Calculated properties

Calculations on the (100) surface plane of BaNiGe in Pnma, No. 62 (11.7 Å thick layer) with PBEsol yield a WF of 2.7 eV. With PBEsol, we obtain for the (010) surface plane of Sr₂Cu in C2/m, No. 12 (6.4 Å thick layer) a WF of 2.8 eV. Calculations on the (001) surface plane of Co₂PdNi₆ in C2/m, No. 12 (21.3 Å thick layer) with r²SCAN yield a WF of 4.4 eV. Calculations on the (110) surface plane of AuAg₃ in Cmcm, No. 63 (9.9 Å thick layer) with rMS-RPBEl yield a WF of 4.1 eV. With PBEsol, we obtain for the (001) surface plane of La₅PSe₄ in I4/mmm, No. 139 (15.0 Å thick layer) a WF of 2.4 eV. With HSE06, we obtain for the (100) surface of NbNiSi in P4/nmm (7.1 Å film) a WF of 4.3 eV. Calculations on a 2D form of Hf₂VTe₆ in C2/m, No. 12 (1 monolayer) with r²SCAN yield a WF of 5.3 eV. With HSEsol, we obtain for the (001) surface plane of Pd₅S₂ in C2/c, No. 15 (13.4 Å thick layer) a WF of 5.3 eV. With r²SCAN, we obtain for the (100) surface plane of Fe₃Al₄ in I4/mmm, No. 139 (7.4 Å thick layer) (remark: doubtful) a WF of 3.9 eV. Calculations on the (112̄0) surface plane of LiSrZnF₆ in P312, No. 149 (10.3 Å thick layer) with HSE12s yield a WF of 10.0 eV. With PBEsol, we obtain for the (110) surface plane of Ta₂S₃ in P2₁/m, No. 11 (11.4 Å thick layer) a WF of 3.5 eV. With HISS, we obtain for the (101̄0) surface plane of Mg₃Y₃Zn₂Al in P6̄2m, No. 189 (19.7 Å thick layer) a WF of 3.2 eV. Calculations on the (010) surface plane of La₆NSe₃S₂ in C2/m, No. 12 (12.3 Å thick layer) with HSE06 yield a WF of 2.5 eV. With HSE06, we obtain for the (110) surface plane of La₂NiGa₆ in Fm3̄m, No. 225 (6.2 Å thick layer) a WF of 3.8 eV. With r²SCAN, we obtain for the (110) surface plane of V₄Fe₅Ga in P4/mmm, No. 123 (6.0 Å thick layer) (remark: doubtful) a WF of 4.6 eV. Calculations on the (100) surface of CaLaZn in I4mm (3.6 Å film) with PBEsol yield a WF of 2.9 eV.